Simulation summary

At the r2SCAN level, La4O4(PO4)Cl (Pmn2_1, No. 31) shows an electron density of states mass of 1.4 m_e, an effective density of conduction states at 300 K of 4e+19 per cm³, a distance to the next conduction band of 0.12 eV, a hole mass of 2.7 m_e, a hole density of states mass of 2.9 m_e and an effective density of valence states at 300 K of 1.2e+20 per cm³.

At the r2SCAN level, Ir2GeSi (P2_1/c, No. 14) shows a reflectance (450 nm) of 43 %, a reflectance (550 nm) of 40 %, a reflectance (633 nm) of 37 % and a reflectance (650 nm) of 37 %.

At the r2SCAN shifted to the HSE06 gap level, ThNCl (P4/nmm, No. 129) shows an onset of direct absorption at 1 per μm of 4.63 eV, a calculated onset above band gap of 1.01 eV, an onset of direct absorption at 10 per μm of 4.98 eV, a direct absorption at 589 nm of 0.00 per μm and an efficiency of an ideal solar cell 0.5 μm thick by direct absorption of 0.0 %.

At the r2SCAN+rVV10 level, LaY2ScBi4 (P2/m, No. 10) shows a colour CIELAB (L*) of 71, a colour CIELAB (a*) of 1, a colour CIELAB (b*) of -1 and a colour CIELAB (C*) of 1.

According to r2SCAN, SrMg10Ag2 (Fmmm, No. 69) has a colour CIELAB (L*) of 91, a colour CIELAB (a*) of 0.00, a colour CIELAB (b*) of 0.00 and a colour CIELAB (C*) of 0.00.

According to HSE06, SrCa3Ti4O12 (Pm) has a calculated band gap with spin-orbit coupling of 3.86 eV.

At the r2SCAN level, Zr5SnSb3 (P6_3/mcm, No. 193) shows a states at the Fermi level of 0.66 per eV per atom.

At the r2SCAN+rVV10 level, CuSbS3 (R-3, No. 148) shows a quadrupole coupling size (Sb) of 8.97 MHz, a highest NQR line (Sb) of 2.69 MHz, a field gradient Vzz (S) of -11.5 ×10²¹ V/m², a field gradient's asymmetry (S) of 0.36, a quadrupole coupling size (S) of 19.3 MHz and a highest NQR line (S) of 9.88 MHz.

At the r2SCAN level, Ca2Zn12Ga5 (R-3m, No. 166) shows a field gradient Vzz (Ca) of 0.29 ×10²¹ V/m², a field gradient's asymmetry (Ca) of 0.00, a quadrupole coupling size (Ca) of 0.289 MHz and a highest NQR line (Ca) of 0.062 MHz.

According to r2SCAN, Rb2Sr(SeO4)2 (R-3m, No. 166) has an electrons per atom (filled shells, Rb 4p) of 6.0, a band centre from the valence band top (filled shells, Rb 4p) of -7.93 eV, an electrons per atom (filled shells, Se 4p) of 1.4, a band centre from the valence band top (filled shells, Se 4p) of -4.75 eV, an electrons per atom (filled shells, O 2p) of 5.0 and a band centre from the valence band top (filled shells, O 2p) of -1.71 eV.

At the HSE06 level, Ba2AlTaO6 (Fm-3m, No. 225) shows a calculated band gap of 5.18 eV.

At the r2SCAN level, HfCoRuSn (F-43m, No. 216) shows a formation energy of -0.47 eV/atom.

At the r2SCAN+U level, Zn2Mo3O8 (P6_3mc, No. 186) shows a bulk modulus of 191 GPa.

At the r2SCAN + SOC level, KCdCrF6 (P-31c) shows a magnetic anisotropy constant of 0.026 MJ/m³, a magnetic anisotropy energy of 0.024 meV per magnetic atom and a spin magnetisation of 0.24 T.

At the r2SCAN level, CuAu5Al (Cmcm) shows a reflectance (450 nm) of 57 %, a reflectance (550 nm) of 62 %, a reflectance (633 nm) of 67 % and a reflectance (650 nm) of 68 %.

According to r2SCAN, LaSc2NiIr2Sn3 (Amm2, No. 38) has an electrons per atom (filled shells, Ni 3d) of 8.9, a band centre from the Fermi level (filled shells, Ni 3d) of -2.12 eV, an electrons per atom (filled shells, Ir 5d) of 8.2, a band centre from the Fermi level (filled shells, Ir 5d) of -2.49 eV, an electrons per atom (filled shells, Sn 5s) of 1.4 and a band centre from the Fermi level (filled shells, Sn 5s) of -7.88 eV.